compound  symmetry  system  method  average volume per atom [A^3/atom]
Cd4SnSe5  I4/mmm  under uniaxial strain of +0.75% in the [110] direction  BEEF-vdW  25.2